{"compound": "hexagonal NaNbTe2", "space_group": "P63/mmc, No. 194", "method": "r2SCAN+rVV10 with independent particles and G0W0's gap, at 1064 nm", "optical birefringence at λ = 1064 nm (provided ħω is below the direct bandgap)": 1.433, "refractive index at 1064 nm (for photon energies below the direct gap)": 4.17}